InGaZnO4 in P2/m, defect pair of a nitrogen-on-oxygen substitution and a silicon-on-gallium substitution (NO–SiGa), cation-ordered cell, O site with 2 Ga + 2 Zn neighbours and average bond length 2.03 Å, M = 1 μB at charge +1, M = 0 μB at charge 0 | HSE06 + one-dimensional multiphonon theory (remark: such values missed their lab check badly, and real capture can be far faster) | direct multiphonon hole capture cross-section at 150 K, charge state 0: 6.3e-15 cm² | direct multiphonon hole capture coefficient at 300 K for the defect in charge state 0: 5.5e-08 cm³/s | Ea of the hole-capture cross-section σp(T) around 300 K (initial charge state q = 0): 0.01 eV